Computed values

DFT-r2SCAN run on Mg2VN3 (No. 2) finished: volume = 10 Å³/atom
r2SCAN+rVV10 run on BaAg (No. 63) finished: shear modulus = 11 GPa, Young's modulus = 30 GPa
DFT-r2SCAN run on Ni5Pt3 (Cmmm), (221) surface finished: surface energy = 1.8 J/m2
DFT-r2SCAN run on BaCu3 (No. 147) finished: density = 5.77 g/cm³, energy above competing phases = 83 meV/atom, cohesive energy = 3.38 eV/atom, states at Fermi level = 0.58 per eV per atom
DFT-r2SCAN run on Hf3Ti3N5 (No. 8), dilute Cu solute finished: heat of solution of Cu = 2.41 eV, heat of solution of Cu at saturation = 2.50 eV, change of volume by one atom of Cu = -1.4 Å³, excess of the heat at saturation over that from the element = 0.09 eV
r2SCAN+rVV10 run on BaCuSi (No. 194), (20-23) slab finished: work function = 2.5 eV
derived from HSE06, and from the study of self-trapping (r2SCAN, with the carrier's self-interaction removed), with any spin-orbit correction run on V2TeO7 (No. 19) finished: calculated band gap, with any spin-orbit shift, less the depth of the self-trapped hole's level = 1.75 eV
DFT-r2SCAN run on Ra2B2O5 (No. 14) finished: density = 6.01 g/cm³, energy above competing phases = -9 meV/atom, cohesive energy = 6.17 eV/atom